Calculated properties

rhodium cluster (n = 5) on a monolayer WS$_{2}$ support (lowest-energy structure found, unreacted with the surface) was studied in DFT-PBEsol (remark: the same calculation in r2SCAN+rVV10 missed its lab check), where its binding energy per atom against isolated adatoms (positive if bound) equals 0.87 eV, its energy to detach one atom as an isolated adatom equals 1.30 eV, its energy per atom relative to the bulk metal equals 2.23 eV, its binding energy per atom against free atoms (positive if bound) equals 4.44 eV and its energy to split into adsorbed clusters of 3 and 2 atoms equals 1.74 eV.
Ta_2 cluster on the clean TaC(100) surface (lowest-energy structure found, unreacted with the surface) was studied in r2SCAN+rVV10 (remark: this method missed its lab check), where its binding energy per atom against isolated adatoms (positive if bound) equals 0.93 eV, its energy to detach one atom as an isolated adatom equals 1.87 eV, its energy per atom relative to the bulk metal equals 2.14 eV and its binding energy per atom against free atoms (positive if bound) equals 6.16 eV.
Within r2SCAN+rVV10, Pt_6 cluster on the clean MgO(100) surface (lowest-energy structure found, unreacted with the surface) (remark: this method missed its lab check) is found to have a binding energy per atom against isolated adatoms (positive if bound) of 1.48 eV, an energy per atom relative to the bulk metal of 1.92 eV, a binding energy per atom against free atoms (positive if bound) of 4.19 eV, an energy to split into adsorbed clusters of 4 and 2 atoms of 3.09 eV and an energy to split into adsorbed clusters of 3 and 3 atoms of 2.87 eV.
Within r2SCAN+rVV10, Al(111)-supported In5 cluster (lowest-energy structure found, unreacted with the surface) (remark: this method missed its lab check) is found to have a binding energy per atom against isolated adatoms (positive if bound) of 0.23 eV, a binding energy per atom against free atoms (positive if bound) of 2.64 eV and an energy to split into adsorbed clusters of 3 and 2 atoms of 0.45 eV.
supported W_6 cluster on bare β-phase Mo$_{2}$N(001) (lowest-energy structure found, unreacted with the surface) was studied in DFT-PBEsol (remark: the same calculation in r2SCAN+rVV10 missed its lab check; rests on an intact structure that is metastable against reacting with the surface), where its binding energy per atom against isolated adatoms (positive if bound) equals 0.98 eV, its energy to detach one atom as an isolated adatom equals 1.36 eV, its energy per atom relative to the bulk metal equals 1.80 eV, its binding energy per atom against free atoms (positive if bound) equals 7.35 eV, its energy to split into adsorbed clusters of 4 and 2 atoms equals 2.03 eV and its energy to split into adsorbed clusters of 3 and 3 atoms equals 2.52 eV.
Within RPBE, a 4-atom Ni cluster on bare TiN(100) (lowest form found, unreacted with the surface) (remark: the same calculation in r2SCAN+rVV10 missed its lab check) is found to have a binding energy per atom against isolated adatoms (positive if bound) of 0.83 eV, an energy to detach one atom as an isolated adatom of 1.39 eV, an energy per atom relative to the bulk metal of 1.11 eV, a binding energy per atom against free atoms (positive if bound) of 3.02 eV and an energy to split into adsorbed clusters of 2 and 2 atoms of 1.24 eV.
Within DFT-PBEsol, Ag_5/c-TaN(100) (clean surface, distorted cubic substrate) (lowest-energy structure found, unreacted with the surface) (remark: the same calculation in r2SCAN+rVV10 missed its lab check; a larger cell may hold a lower, longer shape; a soft, vacancy-free slab, unlike the real crystal) is found to have a binding energy per atom against isolated adatoms (positive if bound) of 0.46 eV, an energy to detach one atom as an isolated adatom of 0.60 eV, an energy per atom relative to the bulk metal of 0.69 eV, a binding energy per atom against free atoms (positive if bound) of 2.40 eV and an energy to split into adsorbed clusters of 3 and 2 atoms of 0.98 eV.
Co(0001)-supported Ta4 cluster (lowest-energy structure found, unreacted with the surface) was studied in r2SCAN+rVV10 (remark: this method missed its lab check), where its binding energy per atom against isolated adatoms (positive if bound) equals 0.41 eV, its energy to detach one atom as an isolated adatom equals 0.79 eV, its energy per atom relative to the bulk metal equals 1.33 eV, its binding energy per atom against free atoms (positive if bound) equals 6.97 eV and its energy to split into adsorbed clusters of 2 and 2 atoms equals 1.76 eV.
W(110)-supported Rh3 cluster (lowest-energy structure found, unreacted with the surface) was studied in RPBE (remark: the same calculation in r2SCAN+rVV10 missed its lab check), where its binding energy per atom against isolated adatoms (positive if bound) equals 0.04 eV, its energy to detach one atom as an isolated adatom equals 0.15 eV, its energy per atom relative to the bulk metal equals -0.81 eV and its binding energy per atom against free atoms (positive if bound) equals 5.80 eV.
a 5-atom Pd cluster on Mo(110) (lowest form found, unreacted with the surface) was studied in DFT-PBEsol (remark: the same calculation in r2SCAN+rVV10 missed its lab check), where its binding energy per atom against isolated adatoms (positive if bound) equals 0.16 eV, its energy to detach one atom as an isolated adatom equals 0.25 eV, its energy per atom relative to the bulk metal equals -0.54 eV, its binding energy per atom against free atoms (positive if bound) equals 4.98 eV and its energy to split into adsorbed clusters of 3 and 2 atoms equals 0.33 eV.
Ti(0001)-supported Sn6 cluster (lowest-energy structure found, unreacted with the surface) was studied in r2SCAN+rVV10 (remark: this method missed its lab check; the slab's magnetism may be an artefact), where its binding energy per atom against isolated adatoms (positive if bound) equals 0.11 eV, its energy to detach one atom as an isolated adatom equals 0.09 eV, its binding energy per atom against free atoms (positive if bound) equals 4.42 eV, its energy to split into adsorbed clusters of 4 and 2 atoms equals -0.04 eV and its energy to split into adsorbed clusters of 3 and 3 atoms equals 0.04 eV.
a 3-atom Pt cluster on bare α-Al2O3(0001) (lowest form found, unreacted with the surface) was studied in rev-vdW-DF2 (remark: the same calculation in r2SCAN+rVV10 missed its lab check; the flat form isn't level), where its binding energy per atom against isolated adatoms (positive if bound) equals 1.34 eV, its energy to detach one atom as an isolated adatom equals 2.21 eV and its energy per atom relative to the bulk metal equals 2.13 eV.
Within rev-vdW-DF2, Ag_4 on bare wz-ZnO(10$\bar{1}$0) (lowest-energy structure found, unreacted with the surface) (remark: the same calculation in r2SCAN+rVV10 missed its lab check) is found to have a binding energy per atom against isolated adatoms (positive if bound) of 0.79 eV, an energy to detach one atom as an isolated adatom of 1.16 eV, an energy per atom relative to the bulk metal of 0.83 eV, a binding energy per atom against free atoms (positive if bound) of 1.94 eV and an energy to split into adsorbed clusters of 2 and 2 atoms of 0.28 eV.
Ag_2 cluster adsorbed on a freestanding MoS$_{2}$ monolayer with a top-side S vacancy concentration of 1/16 (lowest-energy structure found, unreacted with the surface) was studied in r2SCAN+rVV10 (remark: this method missed its lab check; each separated part has a vacancy of its own; a much lower form may have been missed; the flat form isn't level), where its binding energy per atom against isolated adatoms (positive if bound) equals -0.70 eV and its energy to detach one atom as an isolated adatom equals -1.40 eV.
Within DFT-PBEsol, Ta_3 cluster on the clean TiC(100) surface (lowest-energy structure found, unreacted with the surface) (remark: the same calculation in r2SCAN+rVV10 missed its lab check; rests on an intact structure that is metastable against reacting with the surface) is found to have a binding energy per atom against isolated adatoms (positive if bound) of 0.77 eV, an energy to detach one atom as an isolated adatom of 1.62 eV, an energy per atom relative to the bulk metal of 1.80 eV and a binding energy per atom against free atoms (positive if bound) of 7.13 eV.
a 5-atom Ta cluster adsorbed on Si(111) whose top Si atoms each carry one CH$_{3}$ (lowest-energy structure found, unreacted with the surface) was studied in rev-vdW-DF2 (remark: the same calculation in r2SCAN+rVV10 missed its lab check; may include a change of the surface itself; rests on an intact structure that is metastable against reacting with the surface), where its binding energy per atom against isolated adatoms (positive if bound) equals 4.71 eV and its energy to detach one atom as an isolated adatom equals 6.11 eV.
Within r2SCAN+rVV10, Au_5 on low-temperature (α) cristobalite SiO$_{2}$(101), 4.9 F·nm⁻² (lowest-energy structure found, unreacted with the surface) (remark: this method missed its lab check; the flat form isn't level) is found to have a binding energy per atom against isolated adatoms (positive if bound) of 1.69 eV, an energy to detach one atom as an isolated adatom of 2.19 eV, an energy per atom relative to the bulk metal of 1.77 eV, a binding energy per atom against free atoms (positive if bound) of 2.05 eV and an energy to split into adsorbed clusters of 3 and 2 atoms of 2.24 eV.
Within rev-vdW-DF2, gold cluster (n = 2) on a monolayer WSe$_{2}$ support (lowest-energy structure found, unreacted with the surface) (remark: the same calculation in r2SCAN+rVV10 missed its lab check) is found to have a binding energy per atom against isolated adatoms (positive if bound) of 0.93 eV, an energy to detach one atom as an isolated adatom of 1.86 eV, an energy per atom relative to the bulk metal of 1.58 eV and a binding energy per atom against free atoms (positive if bound) of 1.79 eV.
a 6-atom Sb cluster on single-layer hexagonal BN (lowest-energy structure found, unreacted with the surface) was studied in rev-vdW-DF2 (remark: the same calculation in r2SCAN+rVV10 missed its lab check), where its binding energy per atom against isolated adatoms (positive if bound) equals 2.31 eV, its energy to detach one atom as an isolated adatom equals 2.83 eV, its binding energy per atom against free atoms (positive if bound) equals 2.48 eV, its energy to split into adsorbed clusters of 4 and 2 atoms equals 1.13 eV and its energy to split into adsorbed clusters of 3 and 3 atoms equals 2.63 eV.
a 6-atom Al cluster on graphene (lowest form found, unreacted with the surface) was studied in r2SCAN+rVV10 (remark: this method missed its lab check; the program warned about an electronic state), where its binding energy per atom against isolated adatoms (positive if bound) equals 1.16 eV, its energy per atom relative to the bulk metal equals 1.57 eV, its binding energy per atom against free atoms (positive if bound) equals 2.17 eV, its energy to split into adsorbed clusters of 4 and 2 atoms equals 3.78 eV and its energy to split into adsorbed clusters of 3 and 3 atoms equals 3.90 eV.
Within r2SCAN+rVV10, a supported Ru_2 cluster on bare WC(0001), W-terminated (lowest-energy structure found, unreacted with the surface) (remark: this method missed its lab check) is found to have a binding energy per atom against isolated adatoms (positive if bound) of 0.11 eV, an energy to detach one atom as an isolated adatom of 0.22 eV, an energy per atom relative to the bulk metal of 0.59 eV and a binding energy per atom against free atoms (positive if bound) of 6.08 eV.
a 4-atom W cluster on the bare m-HfO$_{2}$($\bar{1}$11) surface (lowest-energy structure found, unreacted with the surface) was studied in DFT-PBEsol (remark: the same calculation in r2SCAN+rVV10 missed its lab check; rests on an intact structure that is metastable against reacting with the surface), where its binding energy per atom against isolated adatoms (positive if bound) equals 3.10 eV, its energy to detach one atom as an isolated adatom equals 4.65 eV and its energy to split into adsorbed clusters of 2 and 2 atoms equals 4.80 eV.
Within HSE06+D3(BJ)//r2SCAN+rVV10, supported Rh_6 cluster on bare β-phase Si$_{3}$N$_{4}$(0001) (lowest-energy structure found, unreacted with the surface) (remark: the same calculation in r2SCAN+rVV10 missed its lab check; a larger cell may hold a lower, longer shape; rests on an intact structure that is metastable against reacting with the surface; the surface is metastable, as it has a lower form) is found to have a binding energy per atom against isolated adatoms (positive if bound) of 0.08 eV, a binding energy per atom against free atoms (positive if bound) of 4.70 eV and an energy to split into adsorbed clusters of 4 and 2 atoms of -0.09 eV.
Within r2SCAN+rVV10, Ir(111)-supported W6 cluster (lowest-energy structure found, unreacted with the surface) (remark: this method missed its lab check; a larger cell may hold a lower, longer shape) is found to have a binding energy per atom against isolated adatoms (positive if bound) of 0.39 eV, an energy to detach one atom as an isolated adatom of 0.65 eV, an energy per atom relative to the bulk metal of 1.30 eV, a binding energy per atom against free atoms (positive if bound) of 7.06 eV, an energy to split into adsorbed clusters of 4 and 2 atoms of 1.66 eV and an energy to split into adsorbed clusters of 3 and 3 atoms of 0.80 eV.
Ag_3/(2×2)-O/Ru(0001) (θ_O = 0.25 ML, O at hcp sites) (lowest-energy structure found, unreacted with the surface) was studied in DFT-PBEsol (remark: the same calculation in r2SCAN+rVV10 missed its lab check), where its binding energy per atom against isolated adatoms (positive if bound) equals 0.19 eV, its energy to detach one atom as an isolated adatom equals 0.41 eV, its energy per atom relative to the bulk metal equals 0.39 eV and its binding energy per atom against free atoms (positive if bound) equals 2.70 eV.
Ag(111)-supported Ru3 cluster (lowest-energy structure found, unreacted with the surface) was studied in r2SCAN+rVV10 (remark: this method missed its lab check), where its binding energy per atom against isolated adatoms (positive if bound) equals 1.30 eV, its energy to detach one atom as an isolated adatom equals 2.17 eV, its energy per atom relative to the bulk metal equals 2.69 eV and its binding energy per atom against free atoms (positive if bound) equals 3.98 eV.
Mo_2 cluster on the clean AlN(10$\bar{1}$0) surface (lowest-energy structure found, unreacted with the surface) was studied in rev-vdW-DF2 (remark: the same calculation in r2SCAN+rVV10 missed its lab check; a cluster changed between flat and heaped in this method), where its binding energy per atom against isolated adatoms (positive if bound) equals 1.43 eV, its energy to detach one atom as an isolated adatom equals 2.86 eV, its energy per atom relative to the bulk metal equals 2.57 eV and its binding energy per atom against free atoms (positive if bound) equals 4.19 eV.
Within rev-vdW-DF2, Sb_2 cluster on the clean GaN(10$\bar{1}$0) surface (lowest-energy structure found, unreacted with the surface) (remark: the same calculation in r2SCAN+rVV10 missed its lab check) is found to have a binding energy per atom against isolated adatoms (positive if bound) of 0.78 eV, an energy to detach one atom as an isolated adatom of 1.56 eV and a binding energy per atom against free atoms (positive if bound) of 3.23 eV.
the Mo_5 cluster on a 1T-PtSe$_{2}$ monolayer (lowest-energy structure found, unreacted with the surface) was studied in rev-vdW-DF2 (remark: the same calculation in r2SCAN+rVV10 missed its lab check; rests on an intact structure that is metastable against reacting with the surface), where its binding energy per atom against isolated adatoms (positive if bound) equals 1.86 eV, its energy to detach one atom as an isolated adatom equals 2.86 eV, its energy per atom relative to the bulk metal equals 2.58 eV, its binding energy per atom against free atoms (positive if bound) equals 4.18 eV and its energy to split into adsorbed clusters of 3 and 2 atoms equals 3.01 eV.
Within r2SCAN+rVV10, Ta(110)-supported Mo3 cluster (lowest-energy structure found, unreacted with the surface) (remark: this method missed its lab check) is found to have a binding energy per atom against isolated adatoms (positive if bound) of 0.37 eV, an energy to detach one atom as an isolated adatom of 0.64 eV, an energy per atom relative to the bulk metal of 0.77 eV and a binding energy per atom against free atoms (positive if bound) of 5.22 eV.